Simulation summary

Task: estimate the hybrid DFT (HSE06) result for the (11-20) surface of PtFeO2 (R-3m) (4.2 Å film) (remark: doubtful: the run may have ended in a false, metastable or unconverged electronic or spin state).
Answer: near-Fermi-level density of states (DOS, window half-width ≈ 0.2 eV) 0.109 states/eV per atom, near-EF spin polarization -36.75 % and maximum site-projected spin moment 3.675 μB

Q: What does SG4 give for a (10-10)-oriented hexagonal SnNiPd surface (P-62m) (slab thickness = 12.2 Å)?
A: The near-Fermi-level density of states (DOS, window half-width ≈ 0.2 eV) is 0.454 states/eV per atom.

Task: estimate the DFT (PBEsol) result for a (100)-oriented tetragonal Cd2Cu9Ca surface (P4/mbm) (slab thickness = 12.4 Å).
Answer: near-Fermi-level density of states (DOS, window half-width ≈ 0.2 eV) 0.313 states/eV per atom

Task: estimate the hybrid DFT (HSE06) result for Co2Al3 (R-3m).
Answer: near-Fermi-level density of states (DOS, window half-width ≈ 0.2 eV) 0.355 states/eV per atom, near-EF spin polarization -32.14 % and maximum site-projected spin moment 1.729 μB

Task: estimate the DFT (r2SCAN) result for a (110)-oriented tetragonal Cu3NiCo surface (I4mm) (slab thickness = 5.3 Å).
Answer: near-Fermi-level density of states (DOS, window half-width ≈ 0.2 eV) 0.728 states/eV per atom, near-EF spin polarization -57.08 % and maximum site-projected spin moment 2.070 μB

Task: estimate the BEEF-vdW result for a (101)-oriented tetragonal CoFe2B2 surface (P4/mbm) (slab thickness = 7.6 Å).
Answer: near-Fermi-level density of states (DOS, window half-width ≈ 0.2 eV) 0.899 states/eV per atom, near-EF spin polarization -34.54 % and maximum site-projected spin moment 2.321 μB

Q: What does r2SCAN+SOC give for a (001)-oriented orthorhombic CuRhCa3 surface (Pmmn) (slab thickness = 6.5 Å) (remark: doubtful)?
A: The near-Fermi-level density of states (DOS, window half-width ≈ 0.2 eV) is 0.294 states/eV per atom.

Q: What does hybrid DFT (HSE06) give for a (110)-oriented tetragonal CuPtCo surface (P4mm) (slab thickness = 3.8 Å)?
A: The near-Fermi-level density of states (DOS, window half-width ≈ 0.2 eV) is 0.279 states/eV per atom, the near-EF spin polarization is -25.59 % and the maximum site-projected spin moment is 2.343 μB.